FeBSe3 (C2/m); r2SCAN+rVV10; mean atomic volume: 18 Å^3/atom
NiLi2Si2 (P-3m1); DFT (PBEsol); mean atomic volume: 14 Å^3/atom
PNO5 (Pmna); r2SCAN+rVV10; mean atomic volume: 13 Å^3/atom
WTaAuTe5 (P1); r2SCAN+rVV10; mean atomic volume: 30 Å^3/atom